Computed values

HSE06 on r²SCAN geometries gives an O atom (bonded to 2 In and 1 Ga at 1.86 to 2.15 Å) in amorphous InGaZnO4 of low density (5.53 g/cm³) (defect-free, quenched sample 3) (remark: such values missed their lab check; a learned potential made the glass; the sign means little, as η is near 1) a ¹⁷O quadrupole coupling C_Q (eQV_zz/h) of 5.33 MHz.